Simulation summary

LAK predicts that YScTa2O8 (P1) (remark: doubtful: it includes the strain energy of another functional's geometry) has an excess enthalpy over a mechanical mixture of P21 YTaO4 and P21 ScTaO4 of 8.206 meV per atom.